Simulation summary

Neutral antisite scandium on the palladium sublattice (Sc<sub>Pd</sub>) in tetragonal ScTiPd<sub>2</sub> in P4/mmm, #123 (pure-element reservoirs, 32-atom supercell) was studied in PET-MAD-S 1.6 (machine-learned potential), where its formation energy equals 1.8 eV.
Within HSE06, orthorhombic Mg<sub>2</sub>InSbN<sub>4</sub> in Pmn2<sub>1</sub>, #31 is found to have a calculated widest gap near the Fermi level of 2.263 eV and a calculated gap between filled and empty levels of 2.263 eV.
Within optPBE-vdW, an orthorhombic YPd<sub>2</sub>Ga(001) slab in Pnma, #62 (8.3 Å thick) (remark: doubtful: it includes the strain energy of another functional's geometry) is found to have a surface energy of 1.3 J/m2.
Lithium on the copper site (Li<sub>Cu</sub>) in tetragonal La<sub>2</sub>Ni<sub>3</sub>CuAs<sub>4</sub> in P-4m2, #115 (on 1 of 4 sublattice sites) was studied in HSE06 (remark: doubtful: it includes the strain energy of another functional's geometry), where its substitution energy equals -0.6 eV.
Within r2SCAN, vanadium on the iron site in cubic MnFe<sub>2</sub>Si in Fm-3m, #225 (on 1 of 16 sublattice sites) (remark: doubtful: the cells may be in different spin or electronic states, so their differences needn't come from the stated change) is found to have a density of states within about 0.4 eV of the Fermi level of 0.561 states/eV per atom and a spin polarisation near the Fermi level of 84.93 %.
Within r2SCAN+SOC, monoclinic Mg<sub>2</sub>HgSe<sub>3</sub> in Cc, #9 is found to have a calculated band gap of 1.6 eV.
a monoclinic Ir<sub>3</sub>Ni<sub>7</sub>(100) slab in C2/m, #12 (12.6 Å thick) was studied in r2SCAN+rVV10 (remark: doubtful: it includes the strain energy of another functional's geometry), where its surface energy equals 3.3 J/m2.
cubic ScZrRuFe in F-43m, #216 was studied in HSE06, where its density of states within about 0.2 eV of the Fermi level equals 0.374 states/eV per atom and its mean Fermi velocity equals 7.380 10⁵ m/s.
wolframite-type MgMoO4 in P2/c was studied in MACE-MPA-0 (machine-learned potential), where its bulk modulus equals 124 GPa.
Within PBEsol, the (101) surface of La5Ga4Al in P4/mmm (10.9 Å film) is found to have a calculated band gap of 0.0 eV.
B-Nb<sub>2</sub>O<sub>5</sub> was studied in HSE06, where its calculated band gap equals 4.1 eV. When Nb2O5 (amorphous) is measured, the band gap is 3.4 eV.
a tetragonal Ti<sub>3</sub>Ru<sub>2</sub>(101) slab in P4/mmm, #123 (6.0 Å thick) was studied in LDA (remark: doubtful: it includes the strain energy of another functional's geometry), where its surface energy equals 3.2 J/m2.